Computed values

| Compound | Case | Theory | Remark | Result |
|---|---|---|---|---|
| hydroxylated alpha-phase Al2O3 (0001) with 15.3 × 10¹⁴ bridging OH groups per cm² | C atom (in a molecule with no bond to the surface; bonded to H, 2 C and Hf; one of 8 alike) of intact adsorbed Hf(MeCp)2Me(OMe), θ = 0.73 nm⁻² | PBEsol ΔSCF on r²SCAN+rVV10 geometries | not checked against measurements | core-level C 1s binding-energy shift (relative to C bonded to H, 2 C and Hf in gaseous Hf(MeCp)2Me(OMe), a mean over 8 such atoms) -0.80 eV |
| α-cristobalite SiO2(101) surface with 4.9 OCH3 groups per nm² | C atom (in C3H9Si; bonded to 3 H and Si; one of 3 alike) of reacted SiMe3(NMe2) (split into C3H9Si (on O) and C3H9N (with CH3 from the slab, with no bond to the surface)), θ = 0.61 nm⁻² | r²SCAN ΔSCF on r²SCAN+rVV10 geometries | not checked against measurements; other products may be lower | C 1s core-level shift relative to C bonded to 3 H and one Si in gas-phase SiMe3(NMe2) -0.99 eV; C 1s core-electron binding-energy shift excluding final-state relaxation, relative to C coordinated by 3 H and Si in gas-phase SiMe₃(NMe₂) -0.24 eV; final-state contribution to the C 1s core-level shift relative to C bonded to 3 H and Si in gas-phase SiMe3(NMe2) -0.75 eV |
| clean NiSi(010) surface (indexed in Pnma with b as the shortest axis) | C atom (bonded to 3 H and C; one of 2 alike) of intact adsorbed ZnEt2, θ = 0.44 nm⁻² | RPBE ΔSCF on r²SCAN+rVV10 geometries | not checked against measurements; the thin slab distorts; the surface is metastable, as it has a lower form; at best metastable, as a reacted form is lower | C 1s core-level shift vs. C bonded to 3 H and C in gaseous DEZ (adsorbate-free surface work function added) -1.69 eV |
| bare (010) β-Ga2O3 | C atom (bonded to 3 H and C) of intact adsorbed acetic acid, θ = 0.73 nm⁻² | r²SCAN ΔSCF on r²SCAN+rVV10 geometries | not checked against measurements; the surface is metastable, as it has a lower form; at best metastable, as a reacted form is lower; a bond of the surface opens | C 1s binding energy minus that of C bonded to 3 H and C in gaseous AcOH -1.34 eV; initial-state contribution to the C 1s core-level shift relative to C bonded to 3 H and C in gas-phase AcOH 0.02 eV; C 1s BE shift due to final-state effects (ref. C bound to 3 H and C in AcOH vapour) -1.36 eV |
| β-Si3N4(0001) slab with 6.0 F and 6.0 NH per nm² on its surface | C atom (in C4H10Al; bonded to 2 H, C and Al; one of 2 alike) of reacted AlEt3 (split into C4H10AlF (with F from the slab, on F) and C2H5 (on Si)), θ = 0.67 nm⁻² | PBEsol ΔSCF on r²SCAN+rVV10 geometries | not checked against measurements; other products may be lower | ΔBE(C 1s) vs. C bonded to 2 H, C and Al in AlEt3(g) -0.80 eV |
| gaseous 3-hexyne | C atom (bonded to 3 H and C; one of 2 alike), isolated molecular species | CCSD(T) with a fixed core hole on r²SCAN+rVV10 geometries | - | C 1s binding energy shift relative to C bonded to 4 H in gas-phase CH4 -0.21 eV |
| amorphous HfO2 with 6.7 OH per nm² | C atom (in a molecule with no bond to the surface; bonded to 3 H and C; one of 2 alike) of intact adsorbed 3-hexyne, coverage 0.84 per nm² | HSE06 ΔSCF on r²SCAN+rVV10 geometries | not checked against measurements; one small patch, and a learned potential made the glass | core-level C 1s binding-energy shift (relative to C bonded to 3 H and C in gaseous hexyne) -1.11 eV |
| clean RuAl(110) | C atom (bonded to 2 H and 2 C; one of 2 alike) of intact adsorbed (benzene)(1,3-cyclohexadiene)ruthenium, θ = 1.00 nm⁻² | PBEsol ΔSCF on r²SCAN+rVV10 geometries | not checked against measurements; partly dissociated, with a bond stretched by over 18%; at best metastable, as a reacted form is lower | core-level C 1s binding-energy shift (relative to C bonded to 2 H and 2 C in gaseous Ru(C6H6)(chd), after adding the adsorbate-free surface's work function) -0.59 eV |
| bare rutile TiO2(110) | C atom (in C2H5; bonded to 3 H and C) of the adsorbed product of the step ZnEt2 → ZnEt* + Et*, coverage 0.87 per nm² | PBEsol ΔSCF on r²SCAN+rVV10 geometries | not checked against measurements; the product may have lower forms | C 1s XPS binding-energy shift relative to C bonded to 3 H and C in gaseous diethylzinc (DEZ) -0.56 eV |
| distorted cubic TaN(100) without adsorbates | C atom (bonded to 3 H and C; one of 4 alike) of intact adsorbed Hf(NEtMe)4, θ = 0.65 nm⁻² | PBEsol ΔSCF on r²SCAN+rVV10 geometries | not checked against measurements; the thin slab distorts; the surface is metastable, as it has a lower form; the slab is probably too thin, so it may be 0.4 eV off; the hole is probably overscreened in this small cell; a charge-transfer final state, so the main line may lie higher | core-level C 1s binding-energy shift (relative to C bonded to 3 H and C in gaseous Hf(NEtMe)4, after adding the adsorbate-free surface's work function) -0.24 eV |
| hydroxylated hexagonal La2O3(0001) with a surface OH concentration of 10.0 × 10¹⁴ cm⁻² | C atom (in C6H18N3Zr; bonded to 3 H and N; one of 6 alike) of the adsorbed product of the step O-H* + Zr(NMe2)4 → O-Zr(NMe2)3* + HNMe2, θ = 0.83 nm⁻² | r²SCAN ΔSCF on r²SCAN+rVV10 geometries | not checked against measurements; one of several forms of this termination; the surface is metastable, as it has a lower form; the product may have lower forms; a little less sure, as it converged slowly | C 1s XPS binding-energy shift referenced to the 8-atom mean for C bonded to 3 H and N in gaseous Zr[N(CH3)2]4 -1.93 eV; screening contribution to the C 1s CLS vs. C bonded to 3 H and N in gas-phase tetrakis(dimethylamido)zirconium, mean of 8 such atoms -0.98 eV |
| hydroxylated wurtzite ZnO(0001), with 5.6 bridging OH per nm² | C atom (bonded to 3 H and Si; one of 3 alike) of intact adsorbed SiMe3(NMe2), coverage 0.92 per nm² | HSE06 ΔSCF on r²SCAN+rVV10 geometries | not checked against measurements; the slab has an unscreened polarization field; a bond of the surface opens | C 1s core-level shift relative to C bonded to 3 H and one Si in gas-phase SiMe3(NMe2) -1.25 eV |
| bare monoclinic ZrO2(-111) | C atom (in C2H6N; bonded to 3 H and N; C-N 1.44 Å) of reacted Zr(NMe2)4 (split into C6H18N3Zr (on O and Zr) and C2H6N (on Zr)), coverage 0.75 per nm² | HSE06 ΔSCF on r²SCAN+rVV10 geometries | not checked against measurements; other products may be lower | C 1s XPS binding-energy shift referenced to the 8-atom mean for C bonded to 3 H and N in gaseous Zr[N(CH3)2]4 -0.84 eV |
| bare (110)-oriented tungsten surface | C atom (bonded to 3 H and N, and to W of the surface) of intact adsorbed Ta(NMe2)5, θ = 0.88 nm⁻² | PBEsol ΔSCF on r²SCAN+rVV10 geometries | not checked against measurements; partly dissociated, with a bond stretched by over 18%; at best metastable, as a reacted form is lower | C 1s binding energy plus the adsorbate-free surface's work function, minus the 1s binding energy of C bonded to 3 H and N in gas-phase Ta(NMe2)5 -0.44 eV |
| bare GaAs(110) | C atom (bonded to 3 F and C; C-F 1.34 to 1.35 Å, C-C 1.53 Å) of intact adsorbed hexafluoroacetylacetone (enol), coverage 0.74 per nm² | HSE06 ΔSCF on r²SCAN+rVV10 geometries | not checked against measurements | chemical shift of the carbon 1s binding energy relative to carbon bound to 3 F and C in Hhfac vapour, with its heavy neighbours 1.32, 1.34, 1.35 and 1.54 Å away -2.24 eV |
| heterostructure of SiO2 on 4H-SiC with (11-20) substrate orientation | C atom (bonded to 1 H at 1.10 Å and 3 Si at 1.85 to 1.88 Å; bonded to the added H; 2.2 Å into the 4H-SiC from the interface) at a Si vacancy with added 2 H (charge -2; 2.2 Å into the 4H-SiC from the interface) in a stack | HSE06 ΔSCF | atoms' shifts narrowly missed their lab check; one small model of the interface | ΔBE(C 1s) vs. the interior average of defect-free 4H-SiC -1.10 eV |
| Mo(110), with half a layer of O in threefold hollows (2×1) | C atom (in C12H30HfN3; bonded to 2 H, N and C; one of 6 alike) of reacted Hf(NEt2)4 (split into C12H30HfN3 (on O) and C4H10N (on Mo)), coverage 0.55 per nm² | r²SCAN ΔSCF on r²SCAN+rVV10 geometries | not checked against measurements; other products may be lower | core-level C 1s binding-energy shift (relative to C bonded to 2 H, N and C in gaseous Hf(NEt2)4, a mean over 8 such atoms, after adding the adsorbate-free surface's work function) -0.11 eV; initial-state part of the C 1s shift (relative to C bonded to 2 H, N and C in gaseous Hf(NEt2)4, a mean over 8 such atoms, after adding the adsorbate-free surface's work function) 1.16 eV; final-state (screening) part of the C 1s shift (relative to C bonded to 2 H, N and C in gaseous Hf(NEt2)4, a mean over 8 such atoms, after adding the adsorbate-free surface's work function) -1.27 eV |
| bare GaN(10-10) | C atom (in C5H7O2; bonded to 3 H and C; one of 2 alike) of reacted acetylacetone (enol) (split into C5H7O2 (on Ga) and H (on N)), coverage 1.01 per nm² | r²SCAN ΔSCF on r²SCAN+rVV10 geometries | not checked against measurements; other products may be lower | C 1s chemical shift relative to C bonded to 3 H and C in gas-phase Hacac, mean of 2 such atoms -1.03 eV; initial-state part of the C 1s shift (relative to C bonded to 3 H and C in gaseous Hacac, a mean over 2 such atoms) 0.29 eV; final-state (screening) part of the C 1s shift (relative to C bonded to 3 H and C in gaseous Hacac, a mean over 2 such atoms) -1.32 eV |
| amorphous Ta2O5 bearing 4.7 OH groups per square nanometer | C atom (in C4H14N2OZr; bonded to 3 H and N; one of 4 alike) of the adsorbed product of the step O-Zr(NMe2)3* + H2O → O-Zr(NMe2)2(OH)* + HNMe2 (earlier: Zr(NMe2)4 binds at O-H and loses NMe2 as HNMe2), θ = 0.79 nm⁻² | r²SCAN ΔSCF on r²SCAN+rVV10 geometries | not checked against measurements; one small patch, and a learned potential made the glass; the surface is metastable, as it has a lower form; one NMe2 had taken a further hydrogen beforehand, which the equation doesn't show; the product may have lower forms | C 1s XPS binding-energy shift referenced to the 8-atom mean for C bonded to 3 H and N in gaseous Zr[N(CH3)2]4 -0.30 eV; initial-state part of the C 1s shift (relative to C bonded to 3 H and N in gaseous Zr(NMe2)4, a mean over 8 such atoms) 0.50 eV; screening contribution to the C 1s CLS vs. C bonded to 3 H and N in gas-phase tetrakis(dimethylamido)zirconium, mean of 8 such atoms -0.80 eV |
| bare Al(111) | C atom (in C12H10Co2O6; bonded to 3 H and C; one of 3 alike) of reacted dicobalt hexacarbonyl tert-butylacetylene (rearranged), coverage 0.91 per nm² | RPBE ΔSCF on r²SCAN+rVV10 geometries | not checked against measurements; other products may be lower; the hole is probably overscreened in this small cell; a charge-transfer final state, so the main line may lie higher | core-level C 1s binding-energy shift (relative to C bonded to 3 H and C in gaseous CCTBA, after adding the adsorbate-free surface's work function) -1.20 eV |
| bare (0001)-oriented titanium surface | C atom (in C6H12NSi2; bonded to H and Si, and to 3 Ti of the surface; one of 3 alike) of reacted SiMe3(NHSiMe3) (split into C6H12NSi2 (on Ti) and 7 × H (on Ti)), θ = 0.84 nm⁻² | r²SCAN ΔSCF on r²SCAN+rVV10 geometries | not checked against measurements; other products may be lower | core-level C 1s binding-energy shift (relative to C bonded to 3 H and Si in gaseous SiMe3(NHSiMe3), after adding the adsorbate-free surface's work function) -2.79 eV; initial-state part of the C 1s shift (relative to C bonded to 3 H and Si in gaseous SiMe3(NHSiMe3), after adding the adsorbate-free surface's work function) 0.88 eV; final-state (screening) part of the C 1s shift (relative to C bonded to 3 H and Si in gaseous SiMe3(NHSiMe3), after adding the adsorbate-free surface's work function) -3.67 eV |
| bare (0001)-oriented cobalt surface | C atom (in C5MoO5; bonded to O and Mo, and to 2 Co of the surface) of the adsorbed product of the step Mo(CO)6 → Mo(CO)5* + CO*, θ = 1.19 nm⁻² | RPBE ΔSCF on r²SCAN+rVV10 geometries | not checked against measurements; the product may have lower forms | C 1s core-level shift (work function of the adsorbate-free surface added) with respect to C bound to O and Mo in gaseous molybdenum hexacarbonyl -2.85 eV |
| Ru(0001), with a quarter layer of O in hcp hollows (2×2) | C atom (in C2H5Zn; bonded to 3 H and C) of reacted ZnEt2 (split into C2H5Zn (on Ru) and C2H5 (on Ru)), coverage 0.57 per nm² | r²SCAN ΔSCF on r²SCAN+rVV10 geometries | not checked against measurements; other products may be lower | C 1s core-level shift vs. C bonded to 3 H and C in gaseous DEZ (adsorbate-free surface work function added) -1.15 eV; initial-state part of the C 1s shift (relative to C bonded to 3 H and C in gaseous ZnEt2, after adding the adsorbate-free surface's work function) 0.62 eV; final-state (screening) part of the C 1s shift (relative to C bonded to 3 H and C in gaseous ZnEt2, after adding the adsorbate-free surface's work function) -1.77 eV |
| bare (111)-oriented silver surface | C atom (in C2H5; bonded to 2 H and C, and to Ag of the surface) of the adsorbed product of the step ZnEt2 → ZnEt* + Et*, θ = 0.87 nm⁻² | PBEsol ΔSCF on r²SCAN+rVV10 geometries | not checked against measurements; the product may have lower forms | C 1s core-level shift vs. C bonded to 3 H and C in gaseous DEZ (adsorbate-free surface work function added) -2.94 eV |
| bare (111)-oriented platinum surface | C atom (in C3NiO3; bonded to O and Ni) of the adsorbed product of the step Ni(CO)4 → Ni(CO)3* + CO*, θ = 0.94 nm⁻² | RPBE ΔSCF on r²SCAN+rVV10 geometries | not checked against measurements; the program warned about the relaxation's electronic state; the product may have lower forms | C 1s CLS with the bare substrate's work function added, vs. gaseous Ni(CO)4 (C site bonded to O and Ni) -2.27 eV |
| cubic diamond (C) | oxygen–beryllium complex (O_C–Be_C), charge 0, atom: C with 3 C at 1.51 to 1.52 Å and 1 Be at 1.63 Å, 1.6 Å from the defect | HSE06 ΔSCF on r²SCAN geometries | such values missed their lab check; one k-point can split like atoms by about 0.3 eV | C 1s XPS chemical shift relative to the defect-free host -2.61 eV |
| bare CoSi2(111), ending in a Si-Co-Si trilayer | C atom (in C4CoO4; bonded to O and Co; C-O 1.14 Å, C-Co 1.79 Å; one of 2 alike) of reacted Co2(CO)8 (split into 2 × C4CoO4 (on Co and Si)), coverage 0.91 per nm² | r²SCAN ΔSCF on r²SCAN+rVV10 geometries | not checked against measurements; other products may be lower | core-level C 1s binding-energy shift (relative to C bonded to O and Co in gaseous Co2(CO)8, a mean over 6 such atoms, after adding the adsorbate-free surface's work function) -2.36 eV; initial-state part of the C 1s shift (relative to C bonded to O and Co in gaseous Co2(CO)8, a mean over 6 such atoms, after adding the adsorbate-free surface's work function) -0.26 eV; final-state (screening) part of the C 1s shift (relative to C bonded to O and Co in gaseous Co2(CO)8, a mean over 6 such atoms, after adding the adsorbate-free surface's work function) -2.10 eV |
| bare Si(111) reconstructed 2×2 with adatoms and rest atoms | C atom (bonded to H, C and N; one of 2 alike) of intact adsorbed pyridine, θ = 0.65 nm⁻² | PBEsol ΔSCF on r²SCAN+rVV10 geometries | not checked against measurements; the real surface's full reconstruction is left out; less sure, as electrons probably drifted into a level that the hole pulls down | C 1s XPS binding-energy shift relative to C bonded to H, N and C in gaseous C5H5N -1.73 eV |
| amorphous InGaZnO4 with 6.9 OH per nm² | C atom (in C5H14NOSn; bonded to H, 2 C and Sn) of the adsorbed product of the step O-Sn(iPr)(NMe2)2* + H2O → O-Sn(iPr)(NMe2)(OH)* + HNMe2 (earlier: Sn(iPr)(NMe2)3 binds at O-H and loses NMe2 as HNMe2), coverage 0.86 per nm² | r²SCAN ΔSCF on r²SCAN+rVV10 geometries | not checked against measurements; one small patch, and a learned potential made the glass; the surface is metastable, as it has a lower form; the product may have lower forms | core-level C 1s binding-energy shift (relative to C bonded to H, 2 C and Sn in gaseous Sn(iPr)(NMe2)3) -0.43 eV; initial-state part of the C 1s shift (relative to C bonded to H, 2 C and Sn in gaseous Sn(iPr)(NMe2)3) 0.35 eV; final-state (screening) part of the C 1s shift (relative to C bonded to H, 2 C and Sn in gaseous Sn(iPr)(NMe2)3) -0.78 eV |
| bare Ta(110) | C atom (in C2H6N; bonded to 3 H and N; one of 2 alike) of the adsorbed product of the step Hf(NMe2)4 → Hf(NMe2)3* + NMe2*, coverage 0.81 per nm² | r²SCAN ΔSCF on r²SCAN+rVV10 geometries | not checked against measurements; the product may have lower forms | core-level C 1s binding-energy shift (relative to C bonded to 3 H and N in gaseous Hf(NMe2)4, a mean over 8 such atoms, after adding the adsorbate-free surface's work function) -0.55 eV; initial-state part of the C 1s shift (relative to C bonded to 3 H and N in gaseous Hf(NMe2)4, a mean over 8 such atoms, after adding the adsorbate-free surface's work function) 1.93 eV; final-state (screening) part of the C 1s shift (relative to C bonded to 3 H and N in gaseous Hf(NMe2)4, a mean over 8 such atoms, after adding the adsorbate-free surface's work function) -2.48 eV |
| TiN(111), with a full layer of O in the places of the next N, and H on one O in three | C atom (in C6H19N2Si, which has no bond to the surface; bonded to 3 H and N; C-N 1.49 Å; one of 3 alike) of reacted SiMe2(NMe2)2 (turned into C6H19N2Si (with H from the slab, with no bond to the surface)), coverage 1.08 per nm² | r²SCAN ΔSCF on r²SCAN+rVV10 geometries | not checked against measurements; an idealized termination; other products may be lower; the hole is probably overscreened in this small cell; a charge-transfer final state, so the main line may lie higher | vacuum-referenced C 1s binding-energy shift (work function of the adsorbate-free surface added) vs. gas-phase SiMe2(NMe2)2 (C bonded to 3 H and N) 0.04 eV |
| clean InP(110) | C atom (in C6H18N3Ti; bonded to 3 H and N; one of 6 alike) of the adsorbed product of the step Ti(NMe2)4 → Ti(NMe2)3* + NMe2*, θ = 0.68 nm⁻² | HSE06 ΔSCF on r²SCAN+rVV10 geometries | not checked against measurements; the product may have lower forms | shift of the C 1s binding energy relative to C bonded to 3 H and N in gaseous Ti(NMe2)4, mean over 8 alike atoms -0.14 eV |